DFT results

According to HISS, triclinic BiI2Br (No. 1) (remark: doubtful: it includes the strain energy of another functional's geometry) has an energy of mixing from BiBr3 and BiI3 in the R-3 structure of 2.782 meV/atom. At the r²SCAN level, triclinic ordered BiI2.5Br0.5 (No. 1) (remark: doubtful: it includes the strain energy of another functional's geometry) shows an energy of mixing from BiBr3 and BiI3 in the R-3 structure of 2.490 meV/atom. According to HISS, Bi2IBr5 (P1) (remark: doubtful: it includes the strain energy of another functional's geometry) has an energy of mixing from BiBr3 and BiI3 in the R-3 structure of 1.491 meV/atom.